{"formula": "HZO (HfZrO4)", "sg": "Pc, monoclinic", "case": "defect pair of Al replacing Hf and Al replacing Hf, polar orthorhombic phase, Hf and Zr in alternate (001) planes, charge -2, atom: Al with 6 O at 1.85 to 2.22 Å, part of the defect", "xc": "HSE06 ΔSCF on r2SCAN geometries", "remark": "such values missed their lab check, which had only other elements", "Al 2p binding energy minus that of aluminum substituting for hafnium in charge state -1 [eV]": -0.58}